First-principles data

Si, (S(Si) + Ga(Si)) complex, charge 0, spin 1/2, about C3v symmetry, nucleus: Si with 4 Si at 2.36 Å, 4.5 Å from the atom with the most spin, mean of 3 alike | r2SCAN on HSE06 geometries (remark: probably depends on the cell's size; the isotropic part lacks core polarization) | isotropic ²⁹Si hyperfine parameter A_iso -8.65 MHz | ²⁹Si anisotropic hyperfine parameter b (with A∥ = a + 2b) 0.08 MHz
4H-SiC in P6₃mc, No. 186, (Si(C) + Mg(Si)) complex, 4H polytype, charge +3, spin 1/2, on the quasi-cubic site of C and the quasi-cubic site of Si, about Cs symmetry, nucleus: Si with 3 C at 1.86 to 1.89 Å, 3.25 Å from the atom with the most spin | DD-PBE0 on HSE06 geometries (remark: the isotropic part lacks core polarization) | isotropic ²⁹Si hyperfine parameter A_iso 30.6 MHz | ²⁹Si anisotropic hyperfine parameter b (with A∥ = a + 2b) 6.15 MHz
beta-Si3N4 in P63/m, Rh on Si's site, charge 0, spin 1/2, about Cs symmetry, nucleus: Si with 4 N at 1.69 to 1.74 Å, 3.13 Å from the atom with the most spin, mean of 2 alike | PBEsol on HSE06 geometries (remark: the isotropic part lacks core polarization) | isotropic ²⁹Si hyperfine parameter A_iso -24.3 MHz | ²⁹Si anisotropic hyperfine parameter b (with A∥ = a + 2b) -1.62 MHz
hafnon (HfSiO₄), point defect Sb(Hf), charge 0, spin 1/2, about D2d symmetry, nucleus: Si with 4 O at 1.62 Å, 3.01 Å from the atom with the most spin, mean of 2 alike | PBEsol on HSE06 geometries (remark: this charge is never the stable one; the isotropic part lacks core polarization) | isotropic ²⁹Si hyperfine parameter A_iso 2.48 MHz | ²⁹Si anisotropic hyperfine parameter b (with A∥ = a + 2b) -0.61 MHz
zinc-blende Si₀.₅Ge₀.₅, point defect Wᵢ, an ordered alloy, charge +1, spin 1/2, about C3v symmetry, nucleus: Si with 4 Ge at 2.40 to 2.51 Å and 1 W at 2.44 Å, 2.44 Å from the atom with the most spin, mean of 3 alike | DD-PBE0 on HSE06 geometries (remark: sensitive to the k-mesh; the isotropic part lacks core polarization) | isotropic ²⁹Si hyperfine parameter A_iso 2.15 MHz | ²⁹Si anisotropic hyperfine parameter b (with A∥ = a + 2b) -1.35 MHz
Si₂N₂O in Cmc2₁, No. 36, (P(Si) + P(Si)) complex, charge -1, spin 1/2, about C1 symmetry, nucleus: Si with 1 O at 1.63 Å and 3 N at 1.70 to 1.74 Å, 3.8 Å from the atom with the most spin | r2SCAN on HSE06 geometries (remark: this charge is never the stable one; the isotropic part lacks core polarization) | isotropic ²⁹Si hyperfine parameter A_iso -4.27 MHz | ²⁹Si anisotropic hyperfine parameter b (with A∥ = a + 2b) -0.54 MHz
α-quartz SiO₂ in P3₂21, No. 154, (Zr(Si) + Ge(Si)) complex, charge -1, spin 1/2, about C1 symmetry, nucleus: Si with 4 O at 1.59 to 1.64 Å, 3.08 Å from the atom with the most spin | DD-PBE0 on HSE06 geometries (remark: a lower, rearranged state exists; the isotropic part lacks core polarization) | isotropic ²⁹Si hyperfine parameter A_iso -16.1 MHz | ²⁹Si anisotropic hyperfine parameter b (with A∥ = a + 2b) -2.17 MHz
A-La₂O₃, (Y(La) + Si(La)) complex, charge 0, spin 1/2, about Cs symmetry, nucleus: Si with 4 O at 1.64 to 1.68 Å, 1 Y at 3.19 Å and 2 La at 3.24 Å, part of the defect, 3.19 Å from the atom with the most spin | r2SCAN on HSE06 geometries (remark: this charge is never the stable one; the isotropic part lacks core polarization) | isotropic ²⁹Si hyperfine parameter A_iso -15.8 MHz | ²⁹Si anisotropic hyperfine parameter b (with A∥ = a + 2b) -0.38 MHz